{"compound": "Mo2Ni5Ir2", "space_group": "P-1", "method": "r2SCAN meta-GGA", "nearest-neighbour Mo–Ni distance [Å]": 2.50, "nearest-neighbour Ni–Ir distance [Å]": 2.52, "distance between nearest nickel atoms [Å]": 2.54}